Calculated properties

Task: estimate the HSE06 result for copper substituting for gallium near the interface of amorphous Al2O3 on amorphous InGaZnO4 (1.9 Å into the amorphous InGaZnO4 from interface 1) (remark: one site in one model; a metastable level; includes a wider rearrangement of the stack; involves a charge at which the stack's own anions bond to each other; its depth differs with its charge).
Answer: (+2/+1) charge transition level above the a-InGaZnO4 VBM 1.35 eV

Q: What does HSE06 give for magnesium substituting for gallium near the interface of amorphous SiO2 on amorphous InGaZnO4 (2.7 Å into the amorphous InGaZnO4 from interface 1) (remark: one site in one model; a metastable level; involves a charge at which the stack's own anions bond to each other; this method missed its lab check)?
A: The (+1/0) charge transition level above the a-InGaZnO4 VBM is 1.38 eV.